HISS run on β-gallia, K atom occupying a Ga lattice site (KGa), Ga site with 6 O ligands, mean bond length 2.00 Å, net spin moment 0 μB when the charge is 0 and 1 μB when it is -1 (remark: a lower electronic state was found; one charge is never the lowest (negative U); one vibration describes it poorly; from an extrapolated curve; such barriers missed their lab check, and real ones can be far lower) finished: Marcus activation energy for electron capture by the defect in charge state 0 = 0.07 eV
rev-vdW-DF2 run on bare Ag(111), ordered monolayer of the thiol C11H24OS (R-SH → RS* + ½ H2, R = 11-hydroxyundecyl), 4.63 molecules per nm², 1 per cell (remark: this kind of calculation missed its lab check; without the metal adatoms that real thiolates bind; such changes were mostly too negative) finished: ΔWF upon coating = -0.24 eV
r2SCAN+rVV10 run on Ag₁ on 3% biaxially strained (tensile) monolayer WSe2 finished: closest Se separation at the diffusion saddle point (lowest-barrier hop) = 2.79 Å, adatom z coordinate at the saddle point of the easiest hop, with the clean surface's topmost atom at z = 0 = 2.19 Å, net atomic charge from Bader analysis at the saddle of the easiest hop = 0.11 e, abs(ms) of the adatom from Hirshfeld partitioning, saddle point of the lowest-barrier hop = 0.58 Bohr magnetons
r2SCAN on HSE06 geometries run on sinoite (disilicon dinitride oxide), Co atom occupying a Si lattice site (CoSi), charge +1, spin 3, about C1 symmetry, nucleus: O with 1 Si at 1.63 Å and 1 Co at 1.74 Å, 1.74 Å from the atom with the most spin (remark: in a test radical the isotropic part was over 25% off the all-electron value) finished: a_iso(¹⁷O) = -18.6 MHz, ¹⁷O anisotropic HFCC A_aniso (A∥ = A_iso + 2A_aniso) = -3.81 MHz
rev-vdW-DF2 run on atomic I on I-precovered (5.2 nm⁻²) Ni/Si-terminated NiSi(111), in-plane cell area 1.16 nm² (remark: the layer rearranges into a higher form than its reference, and a lower one may exist) finished: net charge of the adsorbed species by Bader analysis = -0.43 e, work-function difference between the surface with and without the adsorbate = -0.09 eV, highest harmonic vibrational frequency of the adsorbate = 127 1/cm
DFT (r2SCAN) run on 2H-MoS2 (P63/mmc), C on S's site next to Cl on S's site, 2H polytype, at the measured lattice, charge 0, C3v symmetry, atom: the defect's C, with 3 Mo as neighbours finished: single-atom spring constant k_max along the stiffest direction with all other atoms clamped = 15.7 eV/Å², on-site IFC (intermediate axis, other atoms fixed) = 15.3 eV/Å², minimum principal value of the onsite force-constant tensor Φii (all other atoms clamped) = 14.2 eV/Å²
r2SCAN+rVV10 run on Mo(110), with half a layer of O in threefold hollows (2×1), C atom (bonded to 3 H and C; C-C 1.53 Å; one of 3 alike) of intact adsorbed Hf(NEtMe)4, coverage 0.55 per nm² (remark: at best metastable, as a reacted form is lower) finished: bond distance R(C–H) = 1.09 Å, z coordinate relative to the highest non-hydrogen atom of the slab without adsorbate = 3.5 Å
HSE06 on r2SCAN geometries run on interstitial Ti impurity in hydrogenated silicon nitride dielectric (amorphous SiN:H, [H] = 20 at.%), charge q = +2, EF − E_VBM = Eg/2, mean of the per-cell minimum-energy sites (remark: not checked against measurements; the glass is a bond-switching model) finished: solution energy relative to an isolated Ti atom = -3.78 eV
ωB97M-V//ωB97X-D3(BJ) run on RhCl(CO)2 + SiHCl3 → RhH(SiCl3)Cl(CO)2 (gas phase, oxidative addition) (remark: this method missed its lab check on transition metals' reaction enthalpies) finished: 298 K reaction enthalpy = -97.8 kJ/mol, ΔG of reaction at 100 °C and 1 bar = -31.6 kJ/mol, ΔG of reaction at 200 °C and 1 bar = -13.0 kJ/mol, ΔG of reaction at 300 °C and 1 bar = 5.6 kJ/mol, ΔG of reaction at 400 °C and 1 bar = 24.1 kJ/mol
PBEsol ΔSCF on r2SCAN+rVV10 geometries run on clean (111) surface of copper, C atom (bonded to H and 2 C; one of 2 alike) of intact adsorbed ScCp3, coverage 1.14 × 10¹⁴ cm⁻² (remark: not checked against measurements; partly dissociated, with a bond stretched by over 18%) finished: core-level C 1s binding-energy shift (relative to C bonded to H, 2 C and Sc in gaseous ScCp3, after adding the adsorbate-free surface's work function) = -0.56 eV
hybrid DFT (HSE06) run on zinc-blende InP (F-43m), O on P's site next to S on P's site, charge +1, spin 1/2, about Cs symmetry, nucleus: In with 1 O at 2.31 Å, 2 P at 2.58 Å and 1 S at 2.72 Å, with the most spin (remark: this charge is never the stable one; the isotropic part lacks core polarization) finished: A_iso(¹¹⁵In) = 2183 MHz, ¹¹⁵In anisotropic HF coupling A_aniso (A∥ = A_iso + 2A_aniso) = 29.2 MHz
DFT (r2SCAN) run on zinc-blende gallium monoarsenide, interstitial W atom (W_{i}), overall spin moment 1 μB when the defect charge is +1, 0 μB when it is 0 (remark: such energies were too low in their lab check) finished: vertical emission energy for radiative electron capture at charge state +1 = 0.09 eV, Franck-Condon photoionization energy for electron release from charge 0 = 0.42 eV, vertical photoluminescence energy for hole capture at charge 0 = 0.54 eV, vertical hole photoionization energy of the defect in charge state +1 = 0.87 eV
hybrid DFT (HSE06) run on α-Al2O3 (R-3c), Mn migration by the interstitial mechanism, path: the lowest for long-range travel within one plane, charge +1 (remark: a change of spin could lower the barrier; not checked against measurements) finished: Em = 2.65 eV
r2SCAN+rVV10 run on zinc and hafnium co-doped AlN, hexagonal BN-like polymorph with planarity enforced, 16.7% and 16.7% of cation sites respectively, +3% biaxial strain relative to the wurtzite phase's (0001) plane, one Al32Zn8Hf8N48 SQS cell finished: cell volume normalised by the number of cation sites = 21.09 Å³, c/a lattice parameter ratio = 1.343, average in-plane stress (positive = tensile, negative = compressive) = -9.2 GPa
harmonic transition-state theory on optB88-vdW//rev-vdW-DF2 run on reaction Mo(C6H6)2* → Mo(cyclo[CCHCHCHCHCH])(C6H6)* + H* on Si-terminated Mo3Si(110) (remark: the same calculation in rev-vdW-DF2 missed its lab check on barriers; the barrier may be too low, as DFT didn't follow the whole path) finished: log10 γ at 300 °C, γ = reaction probability per gas-surface collision = -0.6
DFT (r2SCAN) run on tetragonal germanium oxide, Ti_{i} migration, path: the lowest for long-range travel along one line, charge +2 (remark: not checked against measurements) finished: Em = 1.94 eV, pressure derivative of the migration barrier, dE_m/dP = -4.0 Å³, dE_m/dε for in-plane biaxial strain, (001) plane (ε > 0 in tension) = -9 meV/%, min. dE_m/dε over orientations (uniaxial stress ∥ [100], tensile ε > 0) = -64 meV/%, max. dE_m/dε over orientations (uniaxial stress ∥ [100], tensile ε > 0) = 59 meV/%
DD-PBE0 on HSE06 geometries run on wurtzite AlN (P63mc), Ca on Al's site next to Mg on Al's site, charge -1, spin 1/2, about Cs symmetry, nucleus: Mg with 4 N at 2.00 to 2.08 Å, part of the defect, 2.08 Å from the atom with the most spin (remark: the isotropic part lacks core polarization) finished: isotropic hyperfine constant a(²⁵Mg) = 3.17 MHz, ²⁵Mg axial hyperfine parameter b (A∥ = a + 2b) = -0.37 MHz
PBEsol on HSE06 geometries run on bixbyite indium sesquioxide, Si-Zn pair (SiIn–ZnIn), charge +1, spin 1/2, on the In site with 6 O at a mean 2.19 Å and the In site with 6 O at a mean 2.19 Å, about C1 symmetry, nucleus: In with 5 O at 2.09 to 2.19 Å, 4.31 Å from the atom with the most spin (remark: a lower, rearranged state exists; the isotropic part lacks core polarization) finished: A_iso(¹¹⁵In) = -17.1 MHz, ¹¹⁵In anisotropic HF coupling A_aniso (A∥ = A_iso + 2A_aniso) = 0.31 MHz
hybrid DFT (HSE06) run on β-carborundum, Be atom occupying a Si lattice site (BeSi), 3C polytype, charge 0, spin 1, about C2v symmetry, nucleus: C with 4 Si at 1.89 to 1.90 Å, 3.0 Å from the atom with the most spin, mean of 4 alike finished: isotropic ¹³C hyperfine coupling constant = 4.98 MHz, axial component b of the carbon-13 hyperfine tensor (A∥ = a + 2b) = 2.68 MHz, integrated spin magnetization in the atom's Voronoi volume = 0.047 electrons, local s-channel spin population (PAW-sphere projection) = 0.002 electrons, p-orbital spin population in the atom's PAW sphere = 0.029 electrons
PBEsol on rescaled r2SCAN geometries run on Ge (Fd-3m), cleavage on the (111) plane, cut between atomic planes 2.46 Å apart (remark: not checked against measurements) finished: relaxed work of separation W_sep in the 1×1 surface cell (both surfaces combined) = 2.45 J/m², unrelaxed cleavage energy (total for both faces) = 2.46 J/m², maximum traction under rigid separation (estimated at the r2SCAN peak-traction opening) = 16.4 GPa
LAK ΔSCF on r2SCAN geometries run on In-Ga-Zn oxide (amorphous, 1:4:1 metal atomic ratio), In atom (with a share of the trapped electrons; neighbours O at 2.11, 2.17, 2.24, 2.46 and 2.46 Å; nearest metal Ga at 2.56 Å; 2.75 Å from the defect) at interstitial H (charge -1; as a hydroxyl; nearest metals In at 2.4 Å, Ga at 2.5 Å, Ga at 2.7 Å, In at 2.8 Å and In at 2.8 Å) (remark: not checked against measurements; a learned potential made the glass; metals trap two of the electrons, and in HSE06 such forms are almost never as stable as charge +1; includes a lasting rearrangement of the glass; without the cell's charged background, about 0.2 eV higher per unit of positive charge) finished: ΔEB(In 3d) with respect to the pristine-film In average = -0.43 eV
CCSD(T)//ωB97X-D3(BJ) run on the gas-phase dissociative electron attachment e⁻ + Htriaz → (CH3)2CHNNNH⁻ + iPr, parent molecule: 1,3-diisopropyltriazene (remark: not checked against measurements) finished: minimum energy thermochemically required for the reaction at 0 K = 1.39 eV
r2SCAN on r2SCAN+rVV10 geometries run on Si0.5Ge0.5(100) with Si–OH and Ge–H on every dimer, alternating sides along the dimer row, F atom (in F4S, which has no bond to the surface; bonded to S; accepting an H bond from O; one of 2 alike) of reacted SF6 (split into F4S (with no bond to the surface) and 2 × F (on Si)), coverage 0.82 × 10¹⁴ cm⁻² (remark: one random arrangement of the alloy; other products may be lower) finished: ground-state Bader charge of F = -0.67 e, initial-state F 1s CLS range over like atoms (max − min) = 0.69 eV
RPBE//r2SCAN+rVV10 run on GaN(10-10), with one NH2 on each top Ga and one H on each top N, etch step *NH + HBr(g) → Br (held as an anion, near the surface but with no covalent bond to it) + *NH-H (HBr splitting its H-Br bond), 0.99 nm² cell (remark: not checked against measurements; a barrierless path may exist; a higher saddle may lie on the way; a lower path may exist; the saddle covers only a later part of the step; the saddle covers only part of the step; the saddle may be that of another motion) finished: ΔE‡_rev (from an intermediate) = 2.25 eV